DFT results

Task: estimate the an optimally tuned hybrid (PBE-based) result for lead lanthanum aluminum sulfide (PbLaAlS4) in No. 4.
Answer: optimally tuned α_SR 27.5 % and spread of the Wannier function used for tuning 2.96 Å²

Q: What does DFT-HSE06 give for lithium gold oxide (LiAu3O2) in No. 72?
A: The calculated direct band gap is 1.34 eV, the density ρ is 11.91 g/cc and the energy relative to competing phases is 192 meV per atom.

Task: estimate the r²SCAN+rVV10 result for strontium arsenide (Sr2As) in No. 139.
Answer: magnetic moment 0.0 μ_B/atom

Task: estimate the r²SCAN+rVV10 result for BaBr2F in No. 12.
Answer: magnetic moment 0.0 μ_B/atom

Q: What does r²SCAN+rVV10 give for Sr2H2IBr in No. 99?
A: The volume is 24 Å³/atom.

Q: What does r²SCAN+rVV10 give for magnesium scandium tantalum oxide (Mg2ScTaO6) in No. 146?
A: The density ρ is 5.63 g/cc.

Q: What does DFT-PBEsol give for sodium scandium selenide (NaSc4Se5) in No. 160 (wavelength: 633, thickness: 200)?
A: The plasma energy (minimum over polarisation directions) is 1.16 eV, the plasma frequency anisotropy ω_p,mid/ω_p,max along the principal axes is 1, the optical reflectance for 633 nm light is 13 %, the quasi-static Q_LSPR (−ε_1/ε_2) at 633 nm is 0.00, the lightness L* is 51 and the a* value is -6.

Task: estimate the r²SCAN+D4 result for AgRh(CO3)2 in No. 148.
Answer: volume 11 Å³/atom

Q: What does isotropic Eliashberg theory in PBEsol give for Heusler ScCu2Al?
A: The isotropic Migdal–Eliashberg critical temperature is 0.0 K.

Task: estimate the DFT-r2SCAN result for calcium rhodium hydride (Ca2RhH6) in No. 139.
Answer: volume 10 Å³/atom

Task: estimate the r²SCAN, for the best-conducting or the mean polarisation result for AuZnIn in F-43m.
Answer: first plasmon energy E_p (best-conducting or mean polarisation) 8.54 eV

Task: estimate the DFT-r2SCAN result for the Pd-Pt-In compound PdPtIn4 in No. 123.
Answer: density ρ 9.64 g/cc, energy relative to competing phases 5 meV per atom, cohesive energy 3.77 eV atom⁻¹ and density of states at the Fermi level 0.36 per eV per atom